| formula | symmetry | system | functional | average outward movement of the atoms coordinating the defect site [angstrom] | largest displacement of a host atom [angstrom] |
|---|---|---|---|---|---|
| tetragonal InMgNSc$_{2}$ | No. 123 | neutral In-on-Sc antisite defect, supercell of 30 atoms | r²SCAN | 0.110 | 0.110 |